LAK run on Zr2Ti2CN [Cmmm] finished: calculated Eg = 0.00 eV
HSE06 hybrid DFT run on RbK2TlBr4 [P2/m], +3.6% biaxial strain in the (001) plane, other dimensions held finished: calculated Eg = 4.67 eV
HSE06+D3(BJ) run on NbN2F4 [P-1] finished: calculated Eg = 0.00 eV
DFT (PBEsol) run on Ga2Se3 (gallium(III) selenide) [I4_1md], +2.4% biaxial strain in the (001) plane finished: calculated Eg = 1.70 eV [expt.: unstrained Ga2Se3 (phase not stated): band gap = 2.0 eV]